GLLB-SC gives ordered Sn0.5Si2.5N4 (space group F-43m) a theoretical smallest valence-to-conduction band gap at the same k-point of 5.902 eV.

DFT (r2SCAN) gives ordered Tl2Se2.5Te0.5 (space group I4/m) a N(E) within ~0.2 eV of E_F of 0.494 states/eV per atom.

DFT (r2SCAN) predicts that ordered PbSe0.8Te0.2 (space group P3m1) (using the Hg5Se4Te cell parameters) has a theoretical band gap E_g of 0.0 eV.

HSE06+D3(BJ) gives Pt3S3Se2Te (space group P3m1) a N(E) within ~0.2 eV of E_F of 0.351 states/eV per atom.

r2SCAN+rVV10 predicts that Sn3Br4I2 (space group P-3m1) ((0001) in-plane biaxial strain of -1%) has an ε_zz (z normal to the (0001) plane) of 1.212 %.

DFT (LDA) gives CH2ClI (space group Pna21) a theoretical band gap E_g of 3.3 eV.

DFT-PBEsol predicts that Ir5Au intermetallic (space group Cmmm) has a theoretical band gap E_g of 0.0 eV.

DFT (r2SCAN) predicts that InGaZnO4 (space group R3m) (+1.5% biaxial strain in the (10-10) plane, other dimensions held) (remark: doubtful) has a directionally averaged hole effective mass (harmonic mean) of 1.221 m0.